Computed values

C$_9$H$_7$BrCl$_3$N$_3$ [P2$_1$] by r2SCAN+rVV10 shifted to the HSE06 gap => RI (long-wavelength limit) 1.83, electronic part of the relative permittivity (ε$_{el}$) 3.34, n(589 nm) 1.88, optical birefringence (λ → ∞) 0.333, Δn at 589 nm 0.393, Abbe number V$_d$ 18
Ba$_2$BS$_6$ [P2$_1$/c] by r2SCAN+rVV10 shifted to the HSE06 gap => RI (long-wavelength limit) 2.21, electronic part of the relative permittivity (ε$_{el}$) 4.87, n(589 nm) 2.30, optical birefringence (λ → ∞) 0.065, Δn at 589 nm 0.075, Abbe number V$_d$ 16
Tl$_2$GeI$_2$Cl$_2$ [I4/mmm] by r2SCAN+rVV10 shifted to the HSE06 gap => RI (long-wavelength limit) 2.52, electronic part of the relative permittivity (ε$_{el}$) 6.36, n(589 nm) 2.90, optical birefringence (λ → ∞) 0.105, Δn at 589 nm 0.039, direct absorption edge (α = 1 μm⁻¹) 1.94 eV
NaK$_5$H$_6$ [C2/m] by r2SCAN shifted to the HSE06 gap => RI (long-wavelength limit) 1.60, electronic part of the relative permittivity (ε$_{el}$) 2.54, n(589 nm) 1.64, optical birefringence (λ → ∞) 0.002, Δn at 589 nm 0.002, Abbe number V$_d$ 18
LaTi$_4$P$_6$O$_{24}$ [P1] by r2SCAN+U shifted to the HSE06 gap => RI (long-wavelength limit) 1.86, electronic part of the relative permittivity (ε$_{el}$) 3.45, n(589 nm) 1.78, optical birefringence (λ → ∞) 0.063, Δn at 589 nm 0.096, direct absorption edge (α = 1 μm⁻¹) 1.46 eV
Tl2Pb2Te3 [C2/m] by r2SCAN+rVV10 shifted to the HSE06 gap => RI (long-wavelength limit) 4.08, electronic part of the relative permittivity (ε$_{el}$) 16.7, n(589 nm) 5.86, optical birefringence (λ → ∞) 0.470, Δn at 589 nm 1.667, direct absorption edge (α = 1 μm⁻¹) 1.45 eV
BiTlSe$_2$ [R-3m] by r2SCAN+rVV10 shifted to the HSE06 gap => RI (long-wavelength limit) 4.08, electronic part of the relative permittivity (ε$_{el}$) 16.7, n(589 nm) 5.29, optical birefringence (λ → ∞) 0.087, Δn at 589 nm 0.293, direct absorption edge (α = 1 μm⁻¹) 0.99 eV
CdTl$_2$SiTe$_4$ [I-42m] by r2SCAN+rVV10 shifted to the HSE06 gap => RI (long-wavelength limit) 3.27, electronic part of the relative permittivity (ε$_{el}$) 10.7, n(589 nm) 3.93, optical birefringence (λ → ∞) 0.073, Δn at 589 nm 0.304, direct absorption edge (α = 1 μm⁻¹) 1.61 eV